Formula & Symmetry & Theory & Excess of the least direct gap over the band gap by DD-r2SCANH [eV] \\
\hline
K2MoO4 & C2/m & DD-r²SCANH with spin-orbit coupling & 0.15 \\